Q: What does hybrid DFT (HSE06) give for the neutral point defect Ge_Mg in MgLaRu2Ge2 in P4mm (periodic cell with 24 atoms)?
A: The DOS near EF (about ±0.4 eV) is 0.328 states/eV per atom.

Task: estimate the DFT (LDA) result for the neutral point defect v_Se (next to 1 Mo and 2 V) in Mo3VS6Se2 in Pm (periodic cell with 24 atoms) (remark: doubtful: the average over energy may be far from the value at the Fermi level itself, and can even change the other way).
Answer: DOS near EF (about ±0.4 eV) 0.244 states/eV per atom

Q: What does HISS give for VPd2NiGe2 in P-4m2?
A: The DOS near EF (about ±0.4 eV) is 0.332 states/eV per atom, the spin polarisation in the vicinity of the Fermi level is -18.21 % and the largest on-site spin moment is 2.433 μ_B.

Task: estimate the DFT-PBEsol result for the point defect Ge_Sn in SrAuZn2Sn in I4mm (20% Ge-doped).
Answer: DOS near EF (about ±0.4 eV) 0.351 states/eV per atom

Q: What does optB88-vdW give for the point defect Pt_Ag in Ag (6.25% Pt-doped)?
A: The DOS near EF (about ±0.4 eV) is 0.276 states/eV per atom.

Task: estimate the BEEF-vdW result for the neutral point defect Ar_i in Sc2AsSe in P4/mmm (periodic cell with 32 atoms).
Answer: DOS near EF (about ±0.4 eV) 0.440 states/eV per atom

Task: estimate the SOGGA result for Sn substituting for In in Ni6In2N in Fm-3m (1 in 8).
Answer: DOS near EF (about ±0.4 eV) 0.620 states/eV per atom

Q: What does HSEsol give for the point defect Al_Ga in Hf5GaSb3 in P63/mcm (1 of 4 replaced)?
A: The DOS near EF (about ±0.4 eV) is 0.323 states/eV per atom.

Q: What does DFT (LDA) give for CrB in Cmcm?
A: The DOS near EF (about ±0.4 eV) is 0.707 states/eV per atom.

Task: estimate the hybrid DFT (HSE06) result for the neutral point defect Ni_Co (next to 6 Co and 6 Ni) in Co7Ni2 in P-31m (periodic cell with 27 atoms) (remark: doubtful: the cells may be in different spin or electronic states, so their differences needn't come from the stated change).
Answer: DOS near EF (about ±0.4 eV) 0.286 states/eV per atom, spin polarisation in the vicinity of the Fermi level -47.54 %, total spin magnetic moment of the cell 44.81 μ_B and largest on-site spin moment 2.132 μ_B

Q: What does DFT-PBEsol give for a neutral Ba vacancy in Ba2CuWO6 in I4/mmm (30-atom cell) (remark: doubtful: the moment doesn't fit the electron count, so bands are partly filled on this k-mesh)?
A: The DOS near EF (about ±0.4 eV) is 0.455 states/eV per atom, the spin polarisation in the vicinity of the Fermi level is -5.97 %, the total spin magnetic moment of the cell is 1.607 μ_B and the largest on-site spin moment is 0.305 μ_B.

Q: What does HSEsol give for a neutral Ga-on-Au antisite (5-fold site) in Ba2Au3AgGa4 in P-4m2 (30-atom cell)?
A: The DOS near EF (about ±0.4 eV) is 0.439 states/eV per atom.

Task: estimate the hybrid DFT (HSE06) result for Zr2Ir3PtSi4 in P-4m2.
Answer: DOS near EF (about ±0.4 eV) 0.277 states/eV per atom

Task: estimate the HLE17 result for the neutral point defect V_Mo in ZrNbMoIr in F-43m (periodic cell with 32 atoms).
Answer: DOS near EF (about ±0.4 eV) 0.692 states/eV per atom

Q: What does r2SCAN+rVV10 give for the neutral point defect O_i in Ti2CdC MAX phase (periodic cell with 32 atoms)?
A: The DOS near EF (about ±0.4 eV) is 0.555 states/eV per atom.

Q: What does DFT-PBEsol give for the point defect Cd_Sc in UScS3 in Cmcm (1 of 6 replaced)?
A: The DOS near EF (about ±0.4 eV) is 1.321 states/eV per atom, the spin polarisation in the vicinity of the Fermi level is 82.74 %, the total spin magnetic moment of the cell is 14.66 μ_B and the largest on-site spin moment is 2.055 μ_B.

Q: What does hybrid DFT (HSE06) give for Ta3Ru4Al in P4/mmm?
A: The DOS near EF (about ±0.4 eV) is 0.369 states/eV per atom.

Task: estimate the DFT-PBEsol result for Hf6PtBi in Pm-3.
Answer: DOS near EF (about ±0.4 eV) 0.845 states/eV per atom

Q: What does DFT-PBEsol give for a neutral La vacancy in BaLaTe2 in P63/mmc (32-atom cell)?
A: The DOS near EF (about ±0.4 eV) is 0.401 states/eV per atom.

Q: What does DFT-PBEsol give for Zn substituting for Rh in RuRhCo in P3m1 (1 in 9)?
A: The DOS near EF (about ±0.4 eV) is 1.313 states/eV per atom, the spin polarisation in the vicinity of the Fermi level is -8.37 % and the largest on-site spin moment is 1.448 μ_B.

Q: What does hybrid DFT (HSE06) give for the neutral point defect V_Si (site 4 of 12) in GeSi12C3 in P1 (periodic cell with 32 atoms)?
A: The DOS near EF (about ±0.4 eV) is 0.125 states/eV per atom.

Q: What does r2SCAN-L give for the point defect P_Te (site 1 of 3) in La2SbTe3 in P4/nmm (8.33% P-doped)?
A: The DOS near EF (about ±0.4 eV) is 0.267 states/eV per atom.

Task: estimate the DFT-PBEsol result for a neutral La-on-Ti antisite (site 1 of 3) in LiLa4Ti3O12 in P-1 (40-atom cell).
Answer: DOS near EF (about ±0.4 eV) 0.186 states/eV per atom, spin polarisation in the vicinity of the Fermi level 21.83 %, total spin magnetic moment of the cell 0.935 μ_B and largest on-site spin moment 0.197 μ_B

Q: What does SOGGA give for MnFe5PdNi3 in P4mm?
A: The DOS near EF (about ±0.4 eV) is 0.976 states/eV per atom, the spin polarisation in the vicinity of the Fermi level is -35.28 % and the largest on-site spin moment is 2.988 μ_B.

Task: estimate the hybrid DFT (HSE06) result for the point defect Ti_Sc (8-fold site) in Sc4Pt3Ag in R-3m (1 of 16 replaced).
Answer: DOS near EF (about ±0.4 eV) 0.487 states/eV per atom

Q: What does BLYP give for the neutral point defect C_i in YMnCrSi2 in I-4m2 (periodic cell with 25 atoms)?
A: The DOS near EF (about ±0.4 eV) is 0.707 states/eV per atom, the spin polarisation in the vicinity of the Fermi level is -0.03 %, the total spin magnetic moment of the cell is 4.764 μ_B and the largest on-site spin moment is 2.622 μ_B.

Q: What does DFT (r2SCAN) give for the point defect Pd_Rh in Y3IrRhPtZn3 in P3 (1 of 6 replaced)?
A: The DOS near EF (about ±0.4 eV) is 0.530 states/eV per atom.

Task: estimate the DFT (r2SCAN) result for a neutral Zn-on-Si antisite (site 1 of 3) in La2Rh3ZnSi4 in P-4m2 (40-atom cell).
Answer: DOS near EF (about ±0.4 eV) 0.604 states/eV per atom

Task: estimate the OFR2 result for a neutral Mo-on-Se antisite (site 8 of 8) in TaWMo2Se8 in Cm (24-atom cell).
Answer: DOS near EF (about ±0.4 eV) 0.122 states/eV per atom

Q: What does DFT (r2SCAN) give for Zr2PtSi2 in Immm?
A: The DOS near EF (about ±0.4 eV) is 0.511 states/eV per atom.

Q: What does hybrid DFT (HSE06) give for the neutral point defect V_W in W2TiMoTe8 in P1 (periodic cell with 24 atoms)?
A: The DOS near EF (about ±0.4 eV) is 0.458 states/eV per atom.

Q: What does DFT-PBEsol give for the neutral point defect V_C (site 2 of 2) in Ge2Si3C3 in Amm2 (periodic cell with 32 atoms)?
A: The DOS near EF (about ±0.4 eV) is 0.152 states/eV per atom.